Calculated properties

According to HSE06 on r2SCAN geometries, an O atom (bonded to 4 In; 3.46 Å from the defect) at interstitial H (charge +1; as a hydroxyl; nearest metals In at 2.6 Å, In at 2.8 Å, In at 2.9 Å, In at 2.9 Å and In at 3.1 Å) in amorphous indium zinc oxide with an atomic In:Zn ratio of 5:1 (remark: such values missed their lab check; a learned potential made the glass) has a ¹⁷O C_Q of -3.62 MHz.
At the LAK on r2SCAN geometries level, an O atom (neighbours Ga at 1.88 Å (which has 4 O), Ga at 1.90 Å (5 O), In at 2.41 Å (6 O), In at 2.43 Å (5 O); 2.47 Å from the defect) at interstitial H (charge -1; as H on metal; nearest metals In at 1.8 Å, Ga at 1.9 Å, Ga at 2.3 Å, In at 2.6 Å and Ga at 3.7 Å) in amorphous In-Ga-Zn-O (In:Ga:Zn = 3:2:1) (remark: such values missed their lab check; a learned potential made the glass; usually not the lowest form at this charge; includes a lasting rearrangement of the glass) shows a ¹⁷O C_Q of 3.33 MHz and an asymmetry η_Q of the quadrupole coupling tensor of 0.24.